Simulation summary

## gas-phase reaction HfF4(PMe3) → HfF4 + PMe3
a collision-limit estimate on r2SCAN-D4//PBE0-D3(BJ) results
remark: not checked against measurements
upper limit of log10 k∞ (k∞ in s⁻¹) at 200 °C: 7.9
upper limit of log10 k∞ (k∞ in s⁻¹) at 300 °C: 9.6
upper limit of log10 k∞ (k∞ in s⁻¹) at 400 °C: 10.8

## gas-phase reaction COF2 → CF2 + O
a collision-limit estimate on ωB97M-V//PBE0-D3(BJ) results
remark: not checked against measurements
upper limit of log10 k∞ (k∞ in s⁻¹) at 200 °C: -54.9
upper limit of log10 k∞ (k∞ in s⁻¹) at 300 °C: -42.3
upper limit of log10 k∞ (k∞ in s⁻¹) at 400 °C: -33.4

## gas-phase reaction Ru(CO)4(NMe3) → Ru(CO)3(NMe3) + CO
a collision-limit estimate on ωB97M-V//PBE0-D3(BJ) results
remark: not checked against measurements
upper limit of log10 k∞ (k∞ in s⁻¹) at 200 °C: 6.4
upper limit of log10 k∞ (k∞ in s⁻¹) at 300 °C: 8.6
upper limit of log10 k∞ (k∞ in s⁻¹) at 400 °C: 10.1

## gas-phase reaction Ir(allyl)(C2H4)2 → Ir(C2H4)2 + allyl
a collision-limit estimate on r2SCAN-D4//PBE0-D3(BJ) results
remark: not checked against measurements
upper limit of log10 k∞ (k∞ in s⁻¹) at 200 °C: -8.0
upper limit of log10 k∞ (k∞ in s⁻¹) at 300 °C: -3.2
upper limit of log10 k∞ (k∞ in s⁻¹) at 400 °C: 0.2